Computed values

With HSE06 hybrid DFT, we obtain for RbAu3Se2 (space group P-3m1) a calculated minimum direct band gap of 2.69 eV.